Computed values

PBEsol run on Mn3FeNi2Al6 (Cmmm, orthorhombic) finished: formation energy = -0.41 eV/atom
PET-OMAD-S (machine-learned potential) run on LiScCu4 (F-43m, cubic) finished: formation energy = -0.17 eV/atom
PET-OMat-S (machine-learned potential) run on LaAgSe2 (P2/m, monoclinic) finished: formation energy = -1.30 eV/atom
PBEsol+SOC run on InGa2AlAs4 (P3m1) (remark: doubtful: it includes the strain energy of another functional's geometry) finished: formation energy = -0.29 eV/atom